H-precovered Mo(321) (10.8 H per nm²) with adsorbed MoCl5, surface cell area 1.11 nm²; RPBE//rev-vdW-DF2 (remark: the same calculation in rev-vdW-DF2 missed its lab check on clean surfaces; the layer rearranges into a higher form than its reference, and a lower one may exist; it may split as it lands; an adsorbed state may be short-lived); change in adsorption energy from the clean surface (positive if weaker) 2.22 eV
bond scission in SiH2F2* yielding SiH2F* + F* on hexagonal MoSi2(10-11) terminated by Si atoms; harmonic transition-state theory on optB88-vdW//rev-vdW-DF2 (remark: the same calculation in rev-vdW-DF2 missed its lab check on barriers; the surface itself rearranges; a pose with a barely broken bond is lower); log10 of the backward rate constant in s⁻¹ (300 °C, per site at unit coverages) 3.5
bare RuAl(110) surface, surface Ru atom (bonded to 6 Al and 4 Ru, and to Si of the adsorbate; level with the adsorbate-free surface's top heavy atom) beside intact adsorbed Si(OEt)4, at a coverage of 1.00/nm²; r²SCAN+rVV10 (remark: at best metastable, as a reacted form is lower); shortest bond length Ru-Al 2.58 Å; longest bond length Ru-Al 2.63 Å; shortest bond length Ru-Ru 2.81 Å; longest bond length Ru-Ru 3.10 Å; bond length Ru-Si (to the adsorbate) 2.40 Å
gaseous SbBr2, name: antimony dibromide; binary-encounter-Bethe (BEB) theory on Hartree-Fock orbitals with an ωB97M-V threshold (remark: not checked against measurements); electron-impact ionization rate coefficient (Maxwellian electrons, kT = 2 eV) 5.8e-16 m³/s; electron-impact ionization rate coefficient (Maxwellian electrons, kT = 3 eV) 4.1e-15 m³/s; electron-impact ionization rate coefficient (Maxwellian electrons, kT = 5 eV) 2.4e-14 m³/s; electron-impact ionization rate coefficient (Maxwellian electrons, kT = 10 eV) 1.1e-13 m³/s
clean β-Si3N4(0001) surface, Br atom (bonded to H, and to Si of the surface) of intact adsorbed HBr, at a coverage of 0.67/nm²; r²SCAN+rVV10 (remark: the surface is metastable, as it has a lower form; at best metastable, as a reacted form is lower); bond length Br-H 1.44 Å; bond length Br-Si (to the surface) 2.49 Å; height above the adsorbate-free surface's top heavy atom 1.6 Å
the reaction Si2H6* → 2 SiH3* on Si-terminated Mo3Si(110); optB88-vdW//rev-vdW-DF2 (remark: not checked against measurements; an adsorbate has partly split); reaction energy (each species adsorbed separately) -0.57 eV
Co at the Σ3 (111)[1-10] symmetric tilt grain boundary in bcc W, interstitial site, solute coverage 2.87 atoms/nm²; LAK + Landauer transport (remark: the same calculation in r2SCAN missed its lab check on pure metals' clean boundaries; may not be converged); specific resistance added to the clean boundary's -0.39 fΩ m²; specific resistance 1.29 fΩ m²; mean electron reflection probability 48.6 %; Landauer conductance per area 0.3783 ×10¹⁵ S/m²
tetragonal (P42/nmc) Hf0.5Zr0.5O2 with Mg on 3.12% of the cation sites and compensating vacancies on 1.56% of the O sites, clamped to the polar phase's (111) plane at +1% biaxial strain, in its own lowest orientation, one quasi-random Zr16Hf15MgO63 cell; DFT (PBEsol) (remark: not checked against measurements; the tetragonal cell is distorted, and is tetragonal only on average); mean optical permittivity 5.26
one Au atom on free-standing monolayer 1H-WS2 with O in place of one S of the upper face; rev-vdW-DF2 on r²SCAN+rVV10 geometries (remark: not checked against measurements; a trap on the path costs more to leave); barrier to pass through the sheet from where it lands (from above) 6.64 eV; barrier to pass through the sheet from where it lands (from below) 6.89 eV
clean Si(001)-2×1, reaction SiHCl3(g) → SiCl3* + H* (dissociative adsorption) at neighbouring atoms of two dimers in one row (bare Si and bare Si), 2.36 nm² cell; r²SCAN+rVV10; zero-point correction to the activation barrier (from the adsorbed state) -0.05 eV; zero-point correction to the transition-state energy (relative to the separated reactants) -0.04 eV; zero-point correction to the adsorption energy before reaction 0.01 eV
regular Si-Ge bond near the interface of SiO2 on Ge(001), 0.2 Å into the amorphous SiO2 from interface 2, total charge 0, reaction: Si-Ge + H2 → Si-H + H-Ge; RPBE (remark: one path at one site in one model; the reactants have a lower arrangement; not checked against measurements); forward barrier 2.04 eV; reaction energy (final less initial state) 0.99 eV
bare Co(0001), surface Co atom (bonded to 9 Co, and to W of the adsorbate; 0.1 Å above the adsorbate-free surface's top heavy atom) beside reacted W(CO)6 (split into C5O5W (on Co) and CO (on Co)), coverage 1.19 per nm²; PBEsol ΔSCF on r²SCAN+rVV10 geometries (remark: its lab check passed, but had no case like this; its calibration, in a metal, may not carry over; other products may be lower; about the mean of a spin-split line); core-level Co 2p3/2 binding energy (from the Fermi level, calibrated to one measured line) 778.17 eV
H interstitial in amorphous Ga-Zn-O (Ga:Zn = 5:1), independent structural model 7 with 174 atoms; HSE06 + transition-state theory with r²SCAN prefactors (remark: a learned potential made the glass; the activation energy is too high, to judge by measurements); activation energy of the defect's diffusivity (charge +1, 100 to 400 °C) 1.14 eV; log10 of the diffusivity's Arrhenius prefactor in cm²/s (charge +1, 100 to 400 °C) -1.4
hydrogen interstitial defect in amorphous In-Ga-Zn oxide of metal composition In:Ga:Zn = 2:1:3, mean for oxygen sites bound to 3 In; DFT (r2SCAN) (remark: a learned potential made the glass; not checked against measurements); energy relative to the average O site (charge +1) -0.27 eV
beta-Ga2O3 (C2/m), Rh on Ga's site, charge 0, on the Ga site with 6 O at 1.94 to 2.07 Å, atom: O with 3 Ga at 1.87 to 2.08 Å and 1 Rh at 2.02 Å, 2.0 Å from the defect; DFT (r2SCAN); Bader charge of O (ground state) -1.20 e; change in the Bader charge of O (from the perfect crystal) 0.11 e
polar orthorhombic (Pca21) ZrO2 with N on 3.12% of the anion sites and compensating vacancies on 1.56% of the O sites, (001) film at 0% biaxial strain, Zr32O61N2 cell; DFT (PBEsol) (remark: not checked against measurements); lattice constant a 5.252 Å; lattice constant b 5.054 Å; lattice constant c 5.089 Å